Calculated properties

crystal	space group	functional	remark	result
ScIrFeGa	F$\bar{4}$3m	HSE06	-	calculated bandgap 0.00 eV
FeAu$_{7}$	Fm$\bar{3}$m	PBEsol	not the ground state	frequency of the lowest Γ-point optical mode (negative values denote imaginary frequencies) 38.97 cm-1